F/CoSi2(110) adlayer system with atomic F on the mixed Co/Si termination (lateral cell area: 1.21 nm²) was studied in r2SCAN+rVV10//rev-vdW-DF2 (remark: not checked against measurements; the surface itself rearranges; lies above a mixture of thinner and denser layers in rev-vdW-DF2), where its adlayer formation energy per adsorbate at 7.4/nm², with gas-phase F2 as the reference state equals -4.04 eV.
the reaction Ti(CH2)Cl3* → TiCl3* + CH2* on Al-terminated γ-TiAl(110) was studied in rev-vdW-DF2 (remark: this method missed its lab check; the saddle has no imaginary mode on a rigid slab), where its transition-state energy relative to the adsorbed reactant equals 0.28 eV.